## Ca4BiSb3Se8F4 [#107]
r2SCAN+D3(BJ) results
ΔHf: -1.89 eV atom⁻¹

## Rh4Pt5Zn [#123], (110) surface plane, film thickness 7.7 Å
r2SCAN results
work function φ: 5.33 eV

## ScOCl [#59], two-dimensional structure, 1 monolayer
HSE06+D3 results
calculated lowest direct bandgap: 6.074 eV

## Ge3Si8C [#156], As(Si) (site 5 of 8), 1/32 substitution
N12 results
calculated energy separation between the highest filled and lowest empty states: 0.000 eV

## Ta2RuPt [I4/mmm], neutral Pt-on-Ta antisite, 32-atom cell
r2SCAN+SOC results
near-Fermi-level density of states (DOS, window half-width ≈ 0.4 eV): 0.636 states/eV per atom

## CsAlH2 [#63]
LDA results
remark: doubtful
average ε∞: 7.269
long-wavelength refractive index n∞ averaged over polarisation directions: 2.696

## VPt4 [I4/m], (100) surface, 9.2 Å film
r2SCAN+SOC results
near-Fermi-level density of states (DOS, window half-width ≈ 0.2 eV): 0.849 states/eV per atom

## Pt3NiO8 [#166]
PBEsol+DMFT results
maximum PM-phase persistent d-shell moment: 0.244 μB
largest equal-time local magnetic moment of any d shell: 1.242 μB